{"compound": "monoclinic IrPt2NiSi4", "space_group": "Pm, No. 6", "method": "PET-OMat-S (machine-learned potential)", "shear modulus (Hill average) [GPa]": 81.60, "Young's modulus (Hill average) [GPa]": 213.3, "Poisson's ratio (Hill average)": 0.307, "longitudinal speed of sound in a polycrystal [km/s]": 5.191, "transverse speed of sound in a polycrystal [km/s]": 2.739, "elastic Debye temperature [K]": 374.9}
{"compound": "cobalt chloride", "system": "sheet", "method": "DFT (PBE)", "lattice constant a [Å]": 3.550, "mean distance to the nearest neighbour [Å]": 2.442, "height between the outermost atoms [Å]": 2.655, "shortest distance from Cl to its first shell of neighbours [Å]": 2.442, "longest distance from Cl to its first shell of neighbours [Å]": 2.442}
{"compound": "trigonal ordered MoS1.5Te0.5", "space_group": "P3m1, No. 156", "system": "under uniaxial strain of -0.75% in the [0001] direction", "method": "B3LYP", "computed band gap [eV]": 1.0}
{"compound": "AlGaO3", "space_group": "R3c", "system": "+2% biaxial strain in the (11-20) plane, other dimensions held", "method": "DFT (PBEsol)", "energy relative to the unstrained cell [meV/atom]": 10.93, "mean in-plane stress, positive in tension [GPa]": 9.658}
{"compound": "CoCuAg2", "space_group": "P4/mmm", "method": "SevenNet-l3i5 (machine-learned potential)", "remark": "without LO-TO splitting", "highest zone-center phonon [cm-1]": 211}
{"compound": "tetragonal MgCoTe2", "space_group": "P-4m2, No. 115", "method": "DFT (r2SCAN)", "remark": "not the ground state; doubtful", "spin polarisation near the Fermi level [%]": -18.14, "largest spin moment on one atom [μB]": 2.219}
{"compound": "hexagonal ordered In0.5Ga0.5Se", "space_group": "P63mc, No. 186", "method": "PBE+D3(BJ)", "lowest optical phonon at the zone centre (negative if imaginary) [cm⁻¹]": 18.90}
{"compound": "trigonal In2AlP2As", "space_group": "P3m1, No. 156", "method": "DFT (r2SCAN)", "hole mass (harmonic mean over directions) [m_e]": 0.195, "shear modulus (Hill average) [GPa]": 36.46, "Young's modulus (Hill average) [GPa]": 93.31, "elastic constant C11 [GPa]": 125.2, "elastic constant C12 [GPa]": 45.14}